First-principles data

Task: estimate the PET-MAD-S 1.6+D3(BJ) (machine-learned potential) result for ordered BeCl$_{1.5}$I$_{0.5}$ (Cm).
Answer: atomic volume 26 Å3/atom

Task: estimate the MACE-MPA-0+D3(BJ) (machine-learned potential) result for monoclinic HfZrTiS6 (Cm).
Answer: bulk modulus B$_0$ 45 GPa